DFT results

K2PbSSe (space group P21/m), (010) surface, 6.5 Å film
functional: HSE06
ionization energy: 4.2 eV